DFT results

Antimony at the silicon position (site 1 of 2) in Ag4LaCaSi4 [P4/mmm] (1/16 substitution) was studied in HSE06, where its density of states within about 0.4 eV of the Fermi level equals 0.221 states/eV per atom.